We ran r2SCAN+rVV10 on the calcium tin sulfide Ca2SnS4 (Pmn21) and found that its net magnetization is 0.00 Bohr magnetons per atom.

When Bi4B18SeS17 (P1) is calculated with HSE06, the computed direct gap Eg^dir is 0.19 eV.

We ran r2SCAN on intermetallic Nd2Pd2Pb (P4/mbm) (remark: 4f levels left out) and found that its computed energy band gap is 0.00 eV.

When the nickel gold boride NiAuB (Pmmn) is calculated with r2SCAN, the net magnetization is 0.00 Bohr magnetons per atom.